Relaxed structures from a DFT study of these cases:
- C on Si's site with added H near the interface of Si4O5N2 on Si(001)
- C on Si's site near the interface of Si4O5N2 on Si(001)

They can include metastable forms and reference structures, such as a clean host or a free molecule. Learned potentials proposed many of the starting structures, and made any amorphous part.

A periodic cell (CH7N22O54Si153, charge -1), relaxed in HSE06:
237
Lattice="11.5491 0 0 0 11.5491 0 -0.5436 -0.5228 28.8671" pbc="T T T"
O 10.92 7.289 0.159
O 3.301 11.343 0.345
O 0.395 11.377 0.331
Si 10.302 11.428 0.529
Si 9.306 3.837 0.575
O 5.138 6.046 0.616
Si 4.942 11.261 0.632
Si 2.201 3.572 0.66
Si 4.571 7.557 0.682
Si 5.185 3.298 0.834
Si 9.481 7.46 1.001
Si 2.272 7.61 1.047
Si 1.846 11.376 1.145
Si 9.568 1.803 1.839
O 5.555 8.094 1.862
Si 1.801 5.541 2.039
Si 9.561 9.59 1.979
Si 5.484 1.474 2.148
Si 5.463 5.252 2.053
Si 9.383 5.529 2.225
Si 1.843 1.854 2.255
Si 5.533 9.685 2.304
Si 1.817 9.45 2.405
Si 7.586 1.751 3.283
Si 11.355 1.892 3.438
Si 7.394 5.629 3.42
Si 11.403 5.586 3.435
Si 7.621 9.679 3.403
Si 3.649 5.586 3.525
Si 11.338 9.485 3.54
Si 3.703 1.754 3.652
Si 3.69 9.599 3.759
Si 7.501 7.636 4.713
Si 11.359 -0.067 4.807
Si 7.588 -0.036 4.835
Si 7.503 3.69 4.753
Si 11.354 7.524 4.827
Si 3.701 3.72 4.938
Si 11.372 3.745 4.88
Si 3.698 7.543 4.888
Si 3.642 -0.068 5.074
Si 5.662 -0.083 6.237
Si 9.476 -0.062 6.223
Si 5.652 3.72 6.231
Si 9.413 3.765 6.197
Si 1.734 7.57 6.198
Si 5.643 7.593 6.194
Si 9.406 7.572 6.152
Si 1.664 -0.074 6.273
Si 1.74 3.73 6.251
Si 1.708 9.511 7.546
Si 9.444 9.513 7.532
Si 1.714 1.83 7.623
Si 5.633 1.816 7.601
Si 9.452 1.853 7.59
Si 1.742 5.674 7.598
Si 5.652 5.675 7.573
Si 9.418 5.7 7.593
Si 5.618 9.519 7.561
Si 3.679 1.825 8.91
Si 3.697 5.687 8.927
Si 3.649 9.543 8.876
Si 7.532 9.527 8.927
Si 11.362 9.524 8.922
Si 7.536 1.824 8.962
Si 11.36 1.844 8.979
Si 7.518 5.709 8.998
Si 11.368 5.711 8.973
Si -0.186 -0.113 10.307
Si 3.659 -0.093 10.253
Si 7.535 -0.111 10.313
Si 3.684 3.737 10.272
Si 7.509 3.749 10.302
Si -0.171 3.764 10.32
Si 3.658 7.647 10.265
Si -0.137 7.667 10.349
Si 7.492 7.661 10.358
Si 1.761 -0.071 11.645
Si 5.568 -0.06 11.618
Si 9.432 3.687 11.631
Si 9.454 -0.148 11.688
Si 1.778 3.766 11.659
Si 5.584 3.788 11.657
Si 9.462 7.647 11.656
Si 1.814 7.688 11.744
Si 5.513 7.774 11.694
Si 9.468 5.649 12.866
Si 5.471 5.784 12.914
Si 1.747 1.834 13.032
Si 5.554 1.833 12.995
Si 9.439 1.773 13.035
Si 1.797 5.679 13.023
Si 9.455 9.511 13.114
Si 2.026 9.676 13.12
Si 5.386 9.723 13.138
Si 7.486 5.797 14.051
C 3.712 9.952 14.099
Si -0.21 5.46 14.252
Si -0.187 1.709 14.406
Si 7.478 1.715 14.354
Si 3.665 1.84 14.412
Si -0.045 9.435 14.403
Si 3.679 5.769 14.464
Si 7.451 9.609 14.514
H 3.713 9.043 14.751
Si 7.311 3.845 15.251
Si 3.729 -0.236 15.515
Si -0.089 7.362 15.558
Si 7.463 7.526 15.64
Si 3.584 3.8 15.744
Si -0.181 -0.224 15.797
Si -0.284 3.592 15.801
Si 7.613 -0.044 16.027
Si 3.714 7.485 16.129
Si 9.05 3.836 16.706
Si 5.617 4.368 16.782
Si 9.477 7.058 16.759
Si 1.824 0.056 16.92
H 1.952 1.553 16.977
Si 5.732 6.684 17.013
Si 1.689 6.759 16.987
Si 1.652 4.311 17.062
Si 5.535 -0.135 17.194
N 9.293 5.392 17.403
Si 9.668 -0.078 17.456
O 8.287 2.693 17.697
O 5.323 10.049 18.139
N 5.606 1.252 18.339
O 6.024 3.842 18.323
O 1.303 7.703 18.295
N 9.769 7.588 18.406
O 9.475 10.184 18.432
O 10.209 1.067 18.532
Si 6.886 2.489 18.519
O 1.945 3.611 18.528
O 6.303 6.848 18.553
Si 9.71 5.966 18.937
Si 1.843 -0.139 19.291
Si 9.392 8.893 19.403
O 11.13 5.4 19.476
O 3.401 8.599 19.545
Si 4.414 9.87 19.491
N 3.55 -0.176 19.578
Si 4.529 1.245 19.728
Si 1.799 8.292 19.695
N 1.04 1.398 19.898
Si 7.162 6.998 19.901
Si 10.866 1.255 20.015
O 7.421 2.186 20.01
Si 1.909 2.955 20
N 7.81 8.608 20.001
N 1.186 9.924 20.033
N 8.513 5.88 20.137
N 3.471 2.441 20.534
O 1.375 7.035 20.732
O 10.375 8.983 20.748
O 5.41 9.644 20.748
Si 0.455 5.639 20.822
O 7.566 11.169 20.813
O 10.607 -0.063 20.903
O 10.167 2.434 20.897
O 1.32 4.216 20.958
H 6.188 6.799 20.979
Si 7.004 9.674 21.04
Si 7.052 1.115 21.177
Si -0.092 10.144 21.16
N 5.373 1.103 21.277
Si 9.032 5.598 21.736
Si 3.891 1.539 22.022
N 10.762 5.823 22.045
H 2.933 0.431 22.068
Si 9.253 2.615 22.244
O 8.645 4.104 22.217
O 7.98 1.617 22.403
O 8.107 6.63 22.587
O 7.283 9.202 22.58
O 0.55 10.337 22.657
Si 7.219 7.761 23.309
O 5.632 7.375 23.384
O 3.968 1.992 23.595
O 10.145 2.388 23.566
H 1.318 4.783 23.719
Si 10.96 6.141 23.724
O 10.789 7.727 24.078
Si 1.012 10.864 24.143
N 0.86 5.449 24.324
O 2.511 -0.076 24.363
H 7.08 4.362 24.36
O 3.23 8.061 24.352
O 9.655 5.517 24.478
O 0.051 0.519 24.619
Si 4.71 7.49 24.705
Si 3.594 1.026 24.885
Si 10.489 1.635 24.944
N 7.822 7.732 24.918
N 0.884 9.461 25.116
N 7.117 4.941 25.186
Si 8.388 6.08 25.32
Si 10.911 8.735 25.346
O 4.915 0.252 25.416
O 4.611 6.015 25.405
O 9.788 9.886 25.47
O 9.223 0.894 25.628
Si 2.198 8.479 25.551
N 5.373 8.612 25.83
O 11.012 2.753 25.979
Si 1.349 5.534 25.973
Si 7.055 8.822 26.031
N 7.271 10.544 26.038
O 3.061 1.96 26.098
Si 5.748 5.137 26.188
O 1.819 7.058 26.234
Si 8.902 10.995 26.271
O 2.478 4.457 26.396
Si 5.924 -0.089 26.656
O 10.906 7.892 26.719
O 2.956 9.361 26.66
N 5.106 3.668 26.808
N 8.876 6.16 26.944
Si 3.412 3.28 27.007
N 0.001 5.236 27.008
Si 4.45 9.098 27.183
O 6.468 1.291 27.308
Si -0.4 3.595 27.345
O 6.31 6.021 27.439
Si 10.466 6.499 27.426
O 7.453 8.376 27.546
Si 6.074 2.743 27.944
Si 7.639 6.798 27.949
N 5.087 10.54 27.886
O 9.22 11.001 27.865
O 0.713 2.834 28.221
O 4.376 7.901 28.246
O 9.875 3.574 28.303
O 7.427 3.418 28.505
H 1.212 7.324 28.556
N 3.188 2.987 28.723

A periodic cell (CH7N22O54Si153, charge -1), relaxed in HSE06:
237
Lattice="11.5491 0 0 0 11.5491 0 -0.5436 -0.5228 28.8671" pbc="T T T"
O 10.922 7.29 0.16
O 3.302 11.342 0.343
O 0.396 11.375 0.33
Si 10.304 11.427 0.531
Si 9.308 3.836 0.576
O 5.139 6.045 0.613
Si 4.943 11.261 0.633
Si 2.202 3.571 0.659
Si 4.572 7.556 0.68
Si 5.186 3.297 0.834
Si 9.483 7.459 1.003
Si 2.274 7.609 1.046
Si 1.848 11.374 1.145
Si 9.569 1.802 1.839
O 5.558 8.093 1.858
Si 1.803 5.54 2.038
Si 9.562 9.589 1.98
Si 5.485 1.474 2.148
Si 5.464 5.252 2.051
Si 9.385 5.527 2.226
Si 1.845 1.853 2.253
Si 5.535 9.683 2.303
Si 1.819 9.448 2.404
Si 7.587 1.75 3.283
Si 11.358 1.89 3.437
Si 7.394 5.628 3.419
Si 11.407 5.584 3.434
Si 7.621 9.678 3.403
Si 3.651 5.585 3.524
Si 11.34 9.482 3.539
Si 3.704 1.753 3.652
Si 3.692 9.596 3.759
Si 7.501 7.634 4.713
Si 11.362 -0.07 4.805
Si 7.588 -0.038 4.834
Si 7.503 3.689 4.752
Si 11.357 7.521 4.826
Si 3.703 3.719 4.938
Si 11.375 3.743 4.878
Si 3.7 7.541 4.888
Si 3.643 -0.071 5.073
Si 5.663 -0.087 6.237
Si 9.477 -0.064 6.218
Si 5.652 3.716 6.233
Si 9.416 3.767 6.191
Si 1.736 7.568 6.199
Si 5.644 7.59 6.195
Si 9.408 7.569 6.15
Si 1.666 -0.078 6.272
Si 1.742 3.726 6.252
Si 1.71 9.509 7.548
Si 9.446 9.511 7.527
Si 1.718 1.825 7.623
Si 5.632 1.81 7.603
Si 9.454 1.854 7.577
Si 1.743 5.671 7.598
Si 5.653 5.671 7.573
Si 9.419 5.699 7.593
Si 5.618 9.516 7.563
Si 3.679 1.806 8.918
Si 3.698 5.682 8.927
Si 3.65 9.54 8.881
Si 7.537 9.531 8.922
Si 11.36 9.529 8.919
Si 7.544 1.821 8.952
Si 11.356 1.84 8.969
Si 7.519 5.711 8.998
Si 11.37 5.715 8.975
Si -0.182 -0.108 10.303
Si 3.66 -0.107 10.273
Si 7.538 -0.108 10.305
Si 3.684 3.728 10.266
Si 7.514 3.742 10.293
Si -0.174 3.759 10.31
Si 3.659 7.639 10.266
Si -0.131 7.675 10.349
Si 7.491 7.667 10.355
Si 5.58 -0.099 11.626
Si 1.773 3.739 11.647
Si 9.433 3.683 11.628
Si 5.589 3.757 11.646
Si 1.756 -0.111 11.66
Si 9.457 -0.145 11.679
Si 9.464 7.656 11.652
Si 5.514 7.788 11.694
Si 1.816 7.704 11.751
Si 9.473 5.652 12.856
Si 5.507 5.774 12.865
Si 1.749 1.811 13.027
Si 5.546 1.804 12.992
Si 9.437 1.772 13.037
Si 1.77 5.672 12.98
Si 9.459 9.519 13.113
Si 2.098 9.667 13.175
Si 5.322 9.714 13.183
Si 7.494 5.795 14.045
C 3.711 10.077 14.027
Si -0.209 5.458 14.248
Si -0.185 1.702 14.403
Si 7.47 1.708 14.352
Si 3.658 1.83 14.418
Si 3.687 5.722 14.359
Si -0.03 9.445 14.389
Si 7.443 9.624 14.495
Si 7.311 3.844 15.241
Si 3.725 -0.273 15.47
Si -0.113 7.372 15.54
Si 7.483 7.545 15.615
Si 3.581 3.807 15.729
Si -0.18 -0.226 15.803
Si -0.294 3.588 15.792
H 3.631 8.708 15.799
Si 7.61 -0.048 16.03
Si 3.705 7.277 16.158
Si 9.042 3.836 16.707
Si 5.616 4.371 16.773
Si 9.471 7.056 16.763
Si 1.837 0.049 16.912
H 1.987 1.543 16.98
Si 1.643 4.291 17.05
Si 1.603 6.736 17.01
Si 5.801 6.684 17.014
Si 5.515 -0.14 17.175
N 9.285 5.392 17.407
Si 9.665 -0.075 17.454
O 8.277 2.694 17.693
O 5.302 10.036 18.12
N 5.599 1.246 18.332
O 6.014 3.839 18.311
O 1.293 7.73 18.291
N 9.765 7.588 18.408
O 9.48 10.186 18.435
O 10.201 1.073 18.534
Si 6.877 2.483 18.513
O 1.944 3.616 18.523
O 6.313 6.853 18.563
Si 9.708 5.966 18.94
Si 1.839 -0.137 19.283
Si 9.396 8.897 19.405
O 11.133 5.406 19.472
O 3.397 8.597 19.533
Si 4.411 9.871 19.484
N 3.547 -0.178 19.579
Si 4.525 1.243 19.724
Si 1.796 8.301 19.701
N 1.037 1.402 19.893
Si 7.171 7.003 19.915
Si 10.863 1.258 20.013
O 7.411 2.191 20.006
Si 1.907 2.955 19.996
N 7.814 8.612 20.006
N 1.187 9.928 20.04
N 8.515 5.88 20.144
N 3.47 2.443 20.528
O 1.378 7.034 20.724
O 10.379 8.984 20.749
O 5.411 9.644 20.737
O 7.564 -0.376 20.811
Si 0.455 5.64 20.823
O 10.607 -0.059 20.903
O 10.164 2.437 20.897
O 1.319 4.217 20.952
H 6.188 6.803 20.984
Si 7.002 9.679 21.041
Si 7.046 1.119 21.175
Si -0.092 10.149 21.165
N 5.368 1.102 21.274
Si 9.034 5.6 21.743
Si 3.887 1.541 22.019
N 10.765 5.824 22.046
H 2.924 0.438 22.064
Si 9.252 2.616 22.245
O 8.645 4.107 22.222
O 7.975 1.622 22.399
O 8.108 6.638 22.584
O 7.277 9.207 22.581
O 0.548 10.342 22.66
Si 7.218 7.766 23.312
O 5.634 7.375 23.384
O 3.969 1.994 23.591
O 10.142 2.387 23.566
H 1.298 4.757 23.731
Si 10.964 6.143 23.727
O 10.795 7.728 24.079
Si 1.013 10.868 24.146
N 0.862 5.449 24.324
O 2.513 -0.074 24.361
H 7.083 4.361 24.363
O 3.232 8.063 24.351
O 9.653 5.521 24.474
O 0.053 0.523 24.62
Si 4.711 7.49 24.706
Si 3.596 1.029 24.884
Si 10.489 1.637 24.946
N 7.824 7.735 24.918
N 0.886 9.464 25.117
N 7.118 4.944 25.186
Si 8.389 6.082 25.321
Si 10.913 8.737 25.348
O 4.917 0.255 25.414
O 4.612 6.016 25.405
O 9.79 9.888 25.469
O 9.224 0.895 25.63
Si 2.2 8.482 25.55
N 5.375 8.613 25.829
O 11.013 2.757 25.977
Si 1.351 5.535 25.974
Si 7.056 8.824 26.033
N 7.273 10.546 26.037
O 3.062 1.962 26.095
Si 5.749 5.138 26.19
O 1.818 7.06 26.23
Si 8.904 10.995 26.273
O 2.48 4.459 26.396
Si 5.925 -0.088 26.656
O 10.908 7.894 26.721
O 2.958 9.363 26.659
N 5.108 3.669 26.808
N 8.879 6.162 26.944
Si 3.414 3.281 27.008
N 0.003 5.237 27.009
Si 4.452 9.099 27.183
O 6.47 1.292 27.307
Si -0.399 3.597 27.346
O 6.312 6.023 27.439
Si 10.468 6.501 27.428
O 7.455 8.377 27.547
Si 6.075 2.744 27.945
N 5.089 10.54 27.886
O 9.221 11 27.865
Si 7.641 6.799 27.951
O 0.714 2.834 28.219
O 4.377 7.9 28.243
O 9.875 3.574 28.302
O 7.429 3.419 28.505
H 1.215 7.321 28.555
N 3.189 2.986 28.722
